Si0.56Al0.35Zr0.09O1.029N0.53 glass / r2SCAN+rVV10 (remark: a learned potential made the glass) / electronic dielectric constant ε_el: 3.24 / static dielectric constant: 8.37
amorphous B40Mo34W16Ti10 / r2SCAN (remark: a learned potential made the glass) / density: 9.77 g cm⁻³
85.2In2O3-14.8SiO2 glass (mol%) / r2SCAN+rVV10 (remark: a learned potential made the glass; this method failed its lab check; its conductivities tend to be low) / thermal conductivity (Allen-Feldman, 100 K): 0.424 W m-1 K-1 / thermal conductivity (Allen-Feldman, 150 K): 0.551 W m-1 K-1 / thermal conductivity (Allen-Feldman, 200 K): 0.637 W m-1 K-1 / thermal conductivity (Allen-Feldman, 250 K): 0.695 W m-1 K-1 / thermal conductivity (Allen-Feldman, 400 K): 0.782 W m-1 K-1 / thermal conductivity (Allen-Feldman, 500 K): 0.808 W m-1 K-1
amorphous Si68B17Al9Ba6 oxynitride with 21% N / r2SCAN with HSE06's shift (remark: a learned potential made the glass) / computed E_g (Tauc): 5.710 eV / refractive index at a wavelength of 633 nm: 1.599
Si0.57Ca0.43O0.938N0.421 glass / r2SCAN+rVV10 (remark: a learned potential made the glass) / density: 2.888 g cm⁻³ / modulus of elasticity in tension: 97.170 GPa / avg. CN of cations: 4.879 / avg. bond length: 2.071 angstrom / per-atom formation energy: -2.567 eV atom⁻¹
Si81C5N7H7 glass (mass density 2.258 g cm⁻³) / r2SCAN+rVV10 (remark: a learned potential made the glass; this method failed its lab check; its conductivities tend to be low) / κ at 300 K in the Allen-Feldman model: 0.682 W m-1 K-1 / thermal diffusivity α at 300 K: 0.401 mm²/s
amorphous HfSiO4, N on O's site, mean over sites / HSE06 (remark: this method missed its lab check; a learned potential made the glass; only 2 of 6 sites gave a value) / vertical defect level above E_v, charge state +1 to 0: 2.38 eV / unrelaxed charge transition level, energy below E_CBM, +1 → 0 in the +1 geometry: 3.59 eV
56ZnO-30SiO2-14SnO2 glass (mol%) / r2SCAN+rVV10 (remark: a learned potential made the glass; this method failed its lab check; its conductivities tend to be low) / κ at 300 K in the Allen-Feldman model: 0.691 W m-1 K-1 / thermal diffusivity α at 300 K: 0.290 mm²/s